DFT results

Task: estimate the r²SCAN on r²SCAN+rVV10 geometries result for a surface Hf atom (bonded to 6 O, and to N of the adsorbate; 0.9 Å below the adsorbate-free surface's top heavy atom; one of 3 alike) beside the adsorbed product of the step Hf(NMe2)4 → Hf(NMe2)3* + NMe2* on bare monoclinic HfO2(-111) (coverage 0.76 per nm²) (remark: the product may have lower forms).
Answer: Hf Bader charge (ground state) 2.61 e, Bader charge of Hf with the core hole (hole charge included) 2.72 e and range of initial-state Hf 4f7/2 core-level shifts among like atoms (max − min) 0.27 eV